Simulation summary

1. Fm-3m SrS(100) on Pm-3m BaSnO3(100): r²SCAN+rVV10 work of interfacial separation 2.22 J/m², minimum atom–atom distance between film and substrate 2.50 Å, interface dipole -0.0961 eV
2. Pnma SrZrO3(010) on P4/nmm LaSF(001): r²SCAN+rVV10 work of interfacial separation 1.20 J/m², minimum atom–atom distance between film and substrate 2.40 Å, interface dipole -1.40 eV
3. fluorite CaF2 (110) covered by orthorhombic ZnSiN2 (010): r²SCAN+rVV10 work of interfacial separation 1.25 J/m², minimum atom–atom distance between film and substrate 1.68 Å, interface dipole 2.88 eV
4. P-6m2 NbN(10-10) on Fm-3m ScAs(100): r²SCAN+rVV10 work of interfacial separation 0.926 J/m², minimum atom–atom distance between film and substrate 1.93 Å, interfacial contact potential 1.34 eV
5. rhombohedral RbDyO2 (10-14) covered by hexagonal PbI2 (0001) [4H polytype], coincidence cell 2: r²SCAN+rVV10 work of interfacial separation 0.263 J/m², minimum atom–atom distance between film and substrate 3.45 Å, interface dipole 0.377 eV
6. P63/mmc MnSb(10-10) on Fm-3m NaBr(110): r²SCAN+rVV10 (remark: this method failed a lab check: work of separation) work of interfacial separation 0.475 J/m²
7. I4mm Pb2ZrTiO6(110) [perovskite (100)] on F-43m SiGe(110): r²SCAN+rVV10 work of interfacial separation 1.21 J/m², minimum atom–atom distance between film and substrate 1.64 Å, interface dipole -1.94 eV
8. trigonal BaMg2Bi2 (10-11) covered by cubic ZnSe (110): r²SCAN+rVV10 work of interfacial separation 0.468 J/m², minimum atom–atom distance between film and substrate 2.60 Å, interface dipole 1.01 eV
9. InSb2S4Cl (2L): r²SCAN+rVV10 interlayer separation energy 0.402 J/m², ks 17.9 GPa/nm, interlayer gap between outermost atomic planes 1.75 Å
10. tetragonal AgAlSe2 (101) covered by tetragonal CdSnAs2 (100): r²SCAN+rVV10 work of interfacial separation 0.547 J/m², minimum atom–atom distance between film and substrate 2.41 Å, interface dipole -0.826 eV
11. cubic CaO (100) covered by B2 TiRe (100): r²SCAN+rVV10 (remark: this method failed a lab check: work of separation) work of interfacial separation 1.51 J/m²
12. Mo (110) on TaC (110): r²SCAN+rVV10 work of separation (WoS) 5.20 J/m², work of adhesion (capped at twice the metal surface energy) 5.20 J/m², Young's contact angle 57.1 °, interfacial distance 1.97 Å
13. Fm-3m Li2Te(111) on P-3m1 Sm2O2Se(01-11), fit 2: r²SCAN+rVV10 work of interfacial separation 0.675 J/m², minimum atom–atom distance between film and substrate 1.87 Å, interface dipole -0.109 eV
14. R-3m RbLaO2(10-14) on P63mc GaN(11-20): r²SCAN+rVV10 work of interfacial separation 1.63 J/m², minimum atom–atom distance between film and substrate 1.93 Å, interface dipole -3.33 eV
15. Fm-3m KCl(110) on Pnnm FeSe2(101): r²SCAN+rVV10 work of interfacial separation 0.281 J/m², minimum atom–atom distance between film and substrate 2.51 Å, interface dipole -0.951 eV
16. P4/mmm NbRu(111) on Pm-3m KTaO3(110): r²SCAN+rVV10 (remark: this method failed a lab check: work of separation) work of interfacial separation 2.11 J/m²
17. cubic GaN (110) covered by cubic SrF2 (110): r²SCAN+rVV10 work of interfacial separation 0.715 J/m², minimum atom–atom distance between film and substrate 1.92 Å, interface dipole -1.86 eV
18. hexagonal ZnO (10-10) covered by rhombohedral MgPdF6 (01-12): r²SCAN+rVV10 work of interfacial separation 0.725 J/m², minimum atom–atom distance between film and substrate 1.98 Å, interface dipole 1.26 eV
19. orthorhombic Sr2Sn (001) covered by orthorhombic Co2Si (101): r²SCAN+rVV10 (remark: this method failed a lab check: work of separation) work of interfacial separation 2.16 J/m²
20. cubic LiCl (100) covered by fcc Rh (100): r²SCAN+rVV10 (remark: this method failed a lab check: work of separation) work of interfacial separation 0.656 J/m²
21. Pm-3m YPd3(100) on Fm-3m MgO(100): r²SCAN+rVV10 (remark: this method failed a lab check: work of separation) work of interfacial separation 1.32 J/m²
22. 6H SiC (0001)A covered by antifluorite Li2O (111), coincidence cell 2: r²SCAN+rVV10 work of interfacial separation 2.52 J/m², minimum atom–atom distance between film and substrate 1.84 Å, interface dipole -4.09 eV
23. V (110) on Y2SiO5 (−111): r²SCAN+rVV10 (remark: this method failed a lab check: a work of adhesion's change between two substrates) work of separation (WoS) 1.78 J/m², work of adhesion (capped at twice the metal surface energy) 1.78 J/m², Young's contact angle 113 °
24. tetragonal LaOCl (001) covered by pyrite-type CuS2 (100): r²SCAN+rVV10 (remark: this method failed a lab check: work of separation) work of interfacial separation 0.530 J/m²
25. α-Cr2O3 (0001) covered by fcc Au (111): r²SCAN+rVV10 (remark: this method failed a lab check: work of separation) work of interfacial separation 1.20 J/m²
26. cubic CuBr (110) covered by cubic NaCl (100), coincidence cell 2: r²SCAN+rVV10 work of interfacial separation 0.186 J/m², minimum atom–atom distance between film and substrate 2.33 Å, interface dipole -0.857 eV
27. cubic AlAs (110) covered by tetragonal AlInP2 (112) [zincblende (110)]: r²SCAN+rVV10 work of interfacial separation 2.00 J/m², minimum atom–atom distance between film and substrate 2.36 Å, interface dipole 0.00375 eV
28. tetragonal Ba2ZnN2 (001) covered by rock-salt MgO (100): r²SCAN+rVV10 work of interfacial separation 0.630 J/m², minimum atom–atom distance between film and substrate 2.34 Å, interface dipole 1.80 eV
29. Pm-3m LaPb3(111) on P3121 BaZnO2(10-10): r²SCAN+rVV10 (remark: this method failed a lab check: work of separation) work of interfacial separation 1.31 J/m²
30. cubic GaN (100) covered by cubic TiN (100): r²SCAN+rVV10 (remark: this method failed a lab check: work of separation) work of interfacial separation 3.23 J/m²
31. rhombohedral In6WO12 (0001) covered by trigonal MgCl2 (0001): r²SCAN+rVV10 work of interfacial separation 0.285 J/m², minimum atom–atom distance between film and substrate 3.10 Å, interface dipole -0.369 eV
32. hexagonal AlN (11-20) covered by rhombohedral PdCoO2 (0001): r²SCAN+rVV10 (remark: this method failed a lab check: work of separation) work of interfacial separation 3.55 J/m²